DFT results

Ba4AsP [P4/mmm] / MACE-MPA-0 (machine-learned potential) / formation energy: -0.82 eV per atom
Sc4IrRh3Pt4Zn4 [P-43m] / PET-OMat-S (machine-learned potential) / formation energy: -0.85 eV per atom
Zn5SSe4 [I-4] / PET-MAD-S 1.6 (machine-learned potential) / formation energy: -0.90 eV per atom
Mo2CoNi2Si4 [Imm2] / PBEsol / formation energy: -0.21 eV per atom